Calculated properties

## Ga2GeLi2S6 (#43), for T = 300 K
r2SCAN results
frequency below which heat is carried (50%): 41 cm-1
frequency below which heat is carried (90%): 93 cm-1

## calcium hexafluoroplatinate (#163), for T = 300 K
r2SCAN results
frequency below which heat is carried (50%): 42 cm-1
frequency below which heat is carried (90%): 226 cm-1